Calculated properties

formula & symmetry & functional & result \\
\hline
Co7Al & Fm-3m & LDA & density of states within about 0.2 eV of the Fermi level 1.501 states/eV per atom; spin polarisation near the Fermi level -45.81 %; largest spin moment on one atom 1.328 μB \\
Pd2Te3 & #148 & r²SCAN & density of states within about 0.2 eV of the Fermi level 0.486 states/eV per atom \\
PdAu8 & I4/mmm & r²SCAN & density of states within about 0.2 eV of the Fermi level 0.275 states/eV per atom \\
Be2GeSiBi4 & #82 & SCAN & density of states within about 0.2 eV of the Fermi level 0.049 states/eV per atom \\